First-principles data

crystal  symmetry  system  theory  remark  result
(Be, N)-codoped BAs (10^19 and 10^15.37 cm⁻³, respectively) grown at 900 °C with anion share 0.5 under a hydrogen partial pressure of 10^−1 bar and post-annealed at 600 °C  -  -  VASP (PBEsol with hybrid band edges)  in holes, at the solubility limit  log10 doping limit (cm⁻³) 17.08
Sr3CaTiO6  R-3c  -  r²SCAN  -  volume per atom 14.3 Å^3/atom
H in Rh with 2000 ppm of Ir impurities (−1.5 GPa, 150 °C)  -  -  PBE with harmonic solubility and trapping  positive pressure is hydrostatic tension  common logarithm of the apparent Sieverts' law solubility coefficient in mol/(m³ √Pa) -3.26
ZnSnS3  Cmc21  -  r2SCAN+rVV10  -  volume per atom 21.6 Å^3/atom
TbThAl4  P6/mmm  -  r²SCAN  -  volume per atom 22.2 Å^3/atom
Er3Pt2  P-3m1  -  r²SCAN  4f moments left out  magnetization M 0.00 μB/atom
trigonal Na4BaSrO4  P-3m1, #164  ion: Na, by: vacancy  the learned potential PET-MAD (on structures that it relaxed and DFT didn't)  -  MLIP energy barrier for sodium migration via the vacancy mechanism 0.20 eV; E_m(V_Na) for 3D percolation (MLIP) 3.67 eV
Si: silicon with 1 Pt and 1 H added, structure 165c1f  -  -  Ours   (PBEsol)  -  energy relative to the starting structure 0.16 eV
K2PtCl6-type Tl2ZrCl6  -  -  r2SCAN+rVV10  -  m_h* along the heaviest direction 1.60 m_0; energy separation to the next band at the valence band maximum 0.00 eV; minimum energy separation to the next conduction band for states near the CBM 0.00 eV; minimum splitting between the top two valence bands near the VBM 0.00 eV
orthorhombic CuReO4  Cmcm, #63  -  r2SCAN+rVV10  -  formation energy per atom -1.43 eV per atom
orthorhombic CaNiGe  Pnma, #62  -  r²SCAN  -  D_calc 5.32 g cm⁻³; energy above the lowest-energy combination of other phases 45 meV per atom; cohesive energy per atom 4.08 eV per atom; DOS at the Fermi level 0.66 per eV per atom
Si with 20% Ge, doped with 10^19.4 cm⁻³ Ga, grown at 650 °C  -  -  HSE (25% exact exchange in Si, 33% in Ge) defect energies with mass action  -  log10 of the free hole concentration p in cm⁻³ 19.40; μ − μ_sat 0.0716 eV